Calculated properties

A (112̄0) slab of AuSnAs (P3m1, #156) (7.8 Å film) was studied in optB88-vdW (remark: doubtful: it includes the strain energy of another functional's geometry), where its surface energy equals 0.64 J/m².